Ga replacing Hf near the interface of an amorphous HfO2 layer on amorphous InGa3Zn2O8, 1.5 Å into the amorphous HfO2 from interface 2, at a site bonded to 6 O by TASK (remark: one site in one model; a metastable level in HSE06; includes a wider rearrangement of the stack; the same calculation in HSE06 missed its lab check) -> 0/-1 trap level above the valence band edge of amorphous InGa3Zn2O8 0.47 eV
Ge replacing Ga near the interface of an amorphous Al2O3 layer on amorphous InGa3Zn2O8, 0.6 Å into the amorphous InGa3Zn2O8 from interface 1, at a site bonded to 4 O by HSE06 hybrid DFT (remark: one site in one model; one charge is only metastable; the glass itself may hold the carrier; this method missed its lab check) -> +1/-1 trap level above the valence band edge of amorphous InGa3Zn2O8 3.51 eV, Ec − E(+1/-1), amorphous InGa3Zn2O8 -0.65 eV, +1/-1 trap level above the valence band edge of amorphous Al2O3 3.26 eV, Ec − E(+1/-1), amorphous Al2O3 2.18 eV, 0/-1 trap level above the valence band edge of amorphous InGa3Zn2O8 2.87 eV, Ec − E(0/-1), amorphous InGa3Zn2O8 -0.01 eV